orthorhombic Sc₃Mo intermetallic [Pnma, #62] / r2SCAN / Sc 3d projected DOS at the Fermi level (states/eV per Sc atom) 0.57 / Mo 4d projected DOS at the Fermi level (states/eV per Mo atom) 0.49
La2Ag3Zn4Ga [P-4m2] / r2SCAN / La 5d projected DOS at the Fermi level (states/eV per La atom) 1.48 / La 4f projected DOS at the Fermi level (states/eV per La atom) 0.13 / Ag 4d projected DOS at the Fermi level (states/eV per Ag atom) 0.059 / Zn 3d projected DOS at the Fermi level (states/eV per Zn atom) 0.010 / Ga 4s projected DOS at the Fermi level (states/eV per Ga atom) 0.038 / Ga 4p projected DOS at the Fermi level (states/eV per Ga atom) 0.60
Y4Mo2Si3C3 [C2/c] / r2SCAN / Y 4d projected DOS at the Fermi level (states/eV per Y atom) 0.39 / Mo 4d projected DOS at the Fermi level (states/eV per Mo atom) 0.67 / Si 3p projected DOS at the Fermi level (states/eV per Si atom) 0.24 / C 2p projected DOS at the Fermi level (states/eV per C atom) 0.11
hexagonal Ti₂NiAs₂ (titanium nickel arsenide) [P6₃/mmc, #194] / r2SCAN / Ti 3d projected DOS at the Fermi level (states/eV per Ti atom) 0.55 / Ni 3d projected DOS at the Fermi level (states/eV per Ni atom) 0.15 / As 4s projected DOS at the Fermi level (states/eV per As atom) 0.003 / As 4p projected DOS at the Fermi level (states/eV per As atom) 0.020